Simulation summary

formula & system & method & remark & result \\
\hline
low-density amorphous InGaZnO4 (5.53 g/cm³) & In atom (with a share of the trapped electrons; neighbours O at 2.16, 2.18, 2.18 and 2.34 Å; nearest metal Zn at 2.57 Å; 2.91 Å from the defect) at interstitial H (charge -1; as a hydroxyl; nearest metals Ga at 2.4 Å, Zn at 2.5 Å, Ga at 2.7 Å, In at 2.9 Å and Zn at 3.0 Å) & LAK on r2SCAN geometries & such values missed their lab check, which had only other elements; a learned potential made the glass; metals trap two of the electrons, and in HSE06 such forms are almost never as stable as charge +1; includes a lasting rearrangement of the glass & QCC C_Q for In-115 -355 MHz; asymmetry parameter of the nuclear quadrupole interaction 0.25 \\
amorphous In-Ga-Zn oxide (In:Ga:Zn = 2:3:1) & In atom (bonded to 6 O; 3.88 Å from the defect) at an O vacancy (charge +2; the missing O was bonded to 2 Ga and 1 Zn; nearest metals Zn at 1.6 Å, Ga at 2.4 Å, Ga at 2.7 Å, Zn at 3.5 Å and Ga at 3.5 Å) & LAK on r2SCAN geometries & such values missed their lab check, which had only other elements; a learned potential made the glass & QCC C_Q for In-115 -226 MHz \\
In2O3 (amorphous) & In atom (bonded to 6 O at 2.11 to 2.53 Å), defect-free, quenched sample 4 & LAK on r2SCAN geometries & such values missed their lab check, which had only other elements; a learned potential made the glass & QCC C_Q for In-115 250 MHz \\
amorphous In-Ga mixed oxide with a molar In-to-Ga ratio of 3:1 & In atom (bonded to 6 O at 2.08 to 2.46 Å), defect-free, quenched sample 2 & LAK on r2SCAN geometries & such values missed their lab check, which had only other elements; a learned potential made the glass & QCC C_Q for In-115 -252 MHz \\
amorphous In-Ga-Zn oxide (In:Ga:Zn = 3:1:2) & In atom (bonded to 6 O; 2.92 Å from the defect) at interstitial H (charge +1; as a hydroxyl; nearest metals Zn at 2.5 Å, Ga at 2.5 Å, In at 2.6 Å, In at 2.8 Å and In at 2.9 Å) & r2SCAN meta-GGA & such values missed their lab check, which had only other elements; a learned potential made the glass; the sign means little, as η is near 1 & QCC C_Q for In-115 157 MHz; asymmetry parameter of the nuclear quadrupole interaction 0.90 \\
amorphous In-Zn mixed oxide with a molar In-to-Zn ratio of 5:1 & In atom (bonded to 6 O; 3.88 Å from the defect) at interstitial H (charge -1; as H on metal; nearest metals In at 1.9 Å, In at 2.0 Å, In at 2.2 Å, In at 3.2 Å and Zn at 3.3 Å) & HSE06 on r2SCAN geometries & such values missed their lab check, which had only other elements; a learned potential made the glass; usually not the lowest form at this charge & QCC C_Q for In-115 156 MHz \\
amorphous phase of In-Ga-Zn-O with 5:1:6 cation stoichiometry & In atom (bonded to 6 O at 2.07 to 2.35 Å), defect-free, quenched sample 2 & r2SCAN with semicore states & such values missed their lab check, which had only other elements; a learned potential made the glass & QCC C_Q for In-115 -221 MHz \\
amorphous phase of In-Ga-Zn-O with 1:1:4 cation stoichiometry & In atom (bonded to 6 O at 2.07 to 2.33 Å), defect-free, quenched sample 4 & HSE06 on r2SCAN geometries & such values missed their lab check, which had only other elements; a learned potential made the glass & QCC C_Q for In-115 91 MHz \\